[r²SCAN+rVV10] wurtzite Al0.667Ca0.167Si0.167N, 180° domain wall, (10-10) wall plane, the zigzag inversion boundary IDB*, one random arrangement of 216 sites: mean Al bond length inside a domain = 1.913 Å, mean Ca bond length inside a domain = 2.244 Å, mean Si bond length inside a domain = 1.793 Å, mean bond distance around Al atoms at the domain wall = 1.906 Å, mean bond distance around Ca atoms at the domain wall = 2.275 Å, mean bond distance around Si atoms at the domain wall = 1.779 Å
[r²SCAN+rVV10] wurtzite Al0.870Sc0.130N, 180° domain wall, (10-10) wall plane, the zigzag inversion boundary IDB*, one random arrangement of 216 sites: mean Al bond length inside a domain = 1.898 Å, mean Sc bond length inside a domain = 2.058 Å, mean bond distance around Al atoms at the domain wall = 1.892 Å, mean bond distance around Sc atoms at the domain wall = 2.064 Å
[r²SCAN+rVV10] wurtzite Al0.833Ga0.167N, 180° domain wall, (11-20) wall plane, the armchair inversion boundary, one random arrangement of 240 sites: mean Al bond length inside a domain = 1.890 Å, mean Ga bond length inside a domain = 1.940 Å, mean bond distance around Al atoms at the domain wall = 1.883 Å, mean bond distance around Ga atoms at the domain wall = 1.934 Å
[r²SCAN+rVV10] wurtzite Al0.750Gd0.250N, 180° domain wall, (11-20) wall plane, the armchair inversion boundary, one random arrangement of 240 sites: mean Al bond length inside a domain = 1.928 Å, mean Gd bond length inside a domain = 2.261 Å, mean bond distance around Al atoms at the domain wall = 1.923 Å, mean bond distance around Gd atoms at the domain wall = 2.265 Å
[r²SCAN+rVV10] wurtzite Al0.741Mg0.130Hf0.130N, 180° domain wall, (10-10) wall plane, the zigzag inversion boundary IDB*, one random arrangement of 216 sites: mean Al bond length inside a domain = 1.904 Å, mean Mg bond length inside a domain = 2.059 Å, mean Hf bond length inside a domain = 2.050 Å, mean bond distance around Al atoms at the domain wall = 1.898 Å, mean bond distance around Mg atoms at the domain wall = 2.069 Å, mean bond distance around Hf atoms at the domain wall = 2.060 Å
[r²SCAN+rVV10] wurtzite AlN, 180° domain wall, (31-40) wall plane, an IDB* with a kink every 3½ cells, whose step moves those kinks, at -4% biaxial strain across the polar axis: mean Al bond length inside a domain = 1.851 Å, mean bond distance around Al atoms at the domain wall = 1.840 Å, average Al bond length at the saddle point of domain-wall motion = 1.838 Å
[r²SCAN+rVV10] wurtzite Al0.667Mg0.167Hf0.167N, 180° domain wall, (10-10) wall plane, the zigzag inversion boundary IDB*, one random arrangement of 216 sites: mean Al bond length inside a domain = 1.908 Å, mean Mg bond length inside a domain = 2.063 Å, mean Hf bond length inside a domain = 2.052 Å, mean bond distance around Al atoms at the domain wall = 1.904 Å, mean bond distance around Mg atoms at the domain wall = 2.070 Å, mean bond distance around Hf atoms at the domain wall = 2.056 Å
[r²SCAN+rVV10] rutile TiO2 supercell (8 formula units) with 1 Al substituting for Ti and 1 F for O, lowest arrangement found, (101) film clamped to the lattice of MoO2, space group P1 (remark: not checked against measurements; for one orientation of the dopants): mean Al–X distance (X = bonded atom) = 1.910 Å, shortest bond distance involving aluminum = 1.870 Å, effective coordination number (ECoN) of Al = 5.8, maximum deviation of aluminum from its ideal crystallographic position = 0.02 Å, mean Ti–X distance (X = bonded atom) = 1.945 Å, shortest bond distance involving titanium = 1.767 Å